HSE06+D3(BJ) gives Pt4S3Se3Te2 (Cm) a computed electronic band gap of 0.00 eV. r2SCAN meta-GGA predicts that Heusler HoCu₂In has a computed electronic band gap of 0.00 eV. DFT-LDA gives monoclinic Au₄Ag₃Sn₂ (C2/m) a computed electronic band gap of 0.00 eV. HISS+SOC gives the (11-20) surface plane of trigonal BaGaSnH (P3m1) (9.0 Å film) a computed electronic band gap of 0.85 eV. DFT (PBEsol) predicts that tetragonal IrPdNi₄Ge₄Si₂ (I4mm) has a computed electronic band gap of 0.00 eV. DFT (PBEsol) gives tetragonal KScTe₄ (P4/nbm) a computed electronic band gap of 0.00 eV. DFT (PBEsol) predicts that the (001) surface plane of orthorhombic cobalt phosphoselenide (Pbca) (16.6 Å film) has a computed electronic band gap of 0.24 eV. DFT (PBEsol) predicts that a (10-10) slab of TiCu₂ (about 7 Å thick, with Ir for the outermost Cu) has a computed electronic band gap of 0.00 eV. HSEsol gives the (100) surface of CaCo2Si2 (I4/mmm) (11.5 Å film) a computed electronic band gap of 0.00 eV. DFT (PBEsol) gives a (100) film of BaPd2Sb2 (about 7 Å thick) a computed electronic band gap of 0.00 eV. PBEsol+DMFT predicts that hexagonal PdNi₅ (P-62m) has a computed electronic band gap of 0.00 eV. HSE06 hybrid DFT predicts that Y2VIr3 (R-3m) has a computed electronic band gap of 0.00 eV. HISS gives zinc-blende beryllium oxide a computed electronic band gap of 9.72 eV. Experiment gives BeO (P63mc) a band gap of 10.6 eV. r2SCAN meta-GGA gives a (100) film of BaYb2NiO5 (about 7 Å thick, with Mn for the outermost Ni) (remark: 4f levels left out) a computed electronic band gap of 0.00 eV. HISS predicts that the (11-20) surface of CaLaPt4In2 (P-6m2) (4.6 Å film) has a computed electronic band gap of 0.00 eV. HISS gives the (010) surface plane of monoclinic La₂WMoC₃ (Cm) (5.1 Å film) a computed electronic band gap of 0.00 eV. HISS predicts that orthorhombic Pt₅NiGeSi₂ (Amm2) has a computed electronic band gap of 0.00 eV. HSE06 hybrid DFT gives the (001) surface plane of orthorhombic CaNiSi₂ (Cmcm) (3.9 Å film) a computed electronic band gap of 0.00 eV. HSE06 hybrid DFT gives a (010) slab of Hf₄O (about 14 Å thick, with Ti for the outermost Hf) a computed electronic band gap of 0.00 eV. MS1 predicts that GaAlSTeSe (P1) has a computed electronic band gap of 2.43 eV. PBEsol+DMFT gives the (010) surface plane of orthorhombic MnNiGe (Pnma) (3.6 Å film) a computed electronic band gap of 0.00 eV. HSE06 hybrid DFT gives the (0001) surface plane of rhombohedral Mg₄NiCu₂ (R-3m) (14.0 Å film) a computed electronic band gap of 0.00 eV. HSE06 hybrid DFT gives the (101) surface plane of tetragonal NbAu₄ (I4/mmm) (11.4 Å film) a computed electronic band gap of 0.00 eV. DFT (PBEsol) gives a (110) film of Fr3Bi (about 10 Å thick, with Cs for the outermost Fr) a computed electronic band gap of 0.00 eV.